Simulation summary

Compound  Symmetry  System  Method  Remark  Net moment [μB per atom]  measured
UPt  Cmcm  +3.6% biaxial strain in the (001) plane, other dimensions held  PBEsol+SOC  doubtful: a label or description may not fit the structure that was computed  0.47  unstrained UPt (CrB type, Cmcm): saturation moment per atom = 0.1 μB (approximate, magnetization)
Mn6GaGe  P4/mmm  -1% biaxial strain in the (100) plane  HSE06 hybrid DFT  -  1.00  -
V2Re2STe7  P3m1  -  HSE06 hybrid DFT  -  0.34  -
Co2Ni2Cu3  Imm2  at 8 GPa  HISS  -  0.78  -